Calculated properties

AlB2-type VB2 (P6/mmm), neutral B vacancy, 24-atom cell
functional: DFT-PBEsol
density of electronic states g(E) within roughly 0.4 eV on either side of the Fermi level: 0.370 states/eV per atom